Simulation summary

ordered Ge0.125Si0.875 (space group No. 160); r2SCAN; V/N 20.4 Å³ per atom